compound & space group & system & method & remark & electron effective mass [m₀] & experimental value \\
\hline
magnesium metasilicate (MgSiO3) & R3c & - & PBEsol & - & 0.39 & - \\
Mg2GeSiN4 & P21 & - & PBEsol & - & 0.31 & - \\
hafnium titanate (HfTiO4) & P21/m & -2.4% biaxial strain in the (010) plane & PBE & - & 1.50 & - \\
W4SeS7 & Cm & -1% biaxial strain in the (100) plane & PBE+D3(BJ) & doubtful & 0.46 & - \\
Sc2InAlO6 & R3 & +2% biaxial strain in the (0001) plane & mBJ & - & 0.67 & - \\
TaNbO5 & P2/m & +1% biaxial strain in the (100) plane & PBEsol & doubtful & 0.63 & - \\
perovskite potassium zinc trifluoride & - & - & MS2 & - & 0.44 & - \\
Pb2ZnO3 & Immm & - & PBEsol & - & 0.19 & - \\
rubidium hexafluoronickelate(IV) (Rb2NiF6) & Fm-3m & - & r2SCAN & - & 3.86 & - \\
potassium metatantalate (KTaO3) & R-3 & - & RPBE & - & 3.06 & KTaO3 (perovskite, Pm-3m): electron mass 0.69 m_e \\
ZrTi3O8 & Immm & - & PBEsol & - & 0.96 & - \\
Ga4TeSe3 & P3m1 & -1.5% uniaxial strain along [1-100] & PBE+D3(BJ) & - & 0.10 & - \\
GeSi4 & R3m & +3% uniaxial strain along [0001], other dimensions held & PBEsol & - & 0.28 & - \\
silicon(IV) oxide (SiO2) & C2 & - & PBE & - & 1.76 & SiO2 (amorphous): electron mass 0.5 m_e (film, tunnelling effective mass, thermally grown thin oxide, Fowler-Nordheim tunnelling) \\
PbCdSSe & P3m1 & - & PBE & - & 0.28 & - \\
InGaSe2 & - & 2D form, -0.75% biaxial strain in its plane & PBEsol & - & 0.16 & - \\
tungsten(IV) telluride (WTe2) & - & 2D form, -0.75% biaxial strain in its plane & LDA & - & 0.32 & - \\
CaCdZnS3 & P3m1 & - & GLLB-SC & - & 0.22 & - \\
thortveitite-type In2Ge2O7 & C2/m & - & PBEsol & - & 0.24 & - \\
hexagonal lanthanum sesquioxide & P-3m1 & -1% uniaxial strain along [1-100] & r2SCAN+D3(BJ)-ATM & doubtful & 1.38 & - \\
Na5SrCaP3 & I-4m2 & - & revPBE+D3(BJ) & - & 0.17 & - \\
matlockite PbFCl & - & at 4 GPa & PBE & - & 0.40 & - \\
Cs2FeGaS4 & C2 & - & LDA & doubtful & 3.20 & - \\
rutile hafnium(IV) oxide & - & +3% uniaxial strain along [110], other dimensions held & PBEsol & - & 0.72 & - \\
InB3N3As & Pmm2 & - & revPBE+D3(BJ) & - & 0.55 & - \\
GeSi2O6 & C222 & - & LAK & - & 0.51 & - \\
Li8S3O & Pm-3m & +2.25% biaxial strain in the (001) plane & r2SCAN & - & 0.47 & - \\
Al2InGa3As6 & P31m & - & PBEsol & - & 0.04 & - \\
Zr2S3Se & P3m1 & - & PBE+D3(BJ) & - & 0.54 & - \\
SrSc2HfO6 & Imm2 & at 4 GPa & PBEsol & - & 1.30 & - \\
Sn3GeO8 & C2/m & - & PBEsol & - & 0.18 & - \\
HfZrTi2O8 & I-4m2 & - & r2SCAN & - & 1.29 & - \\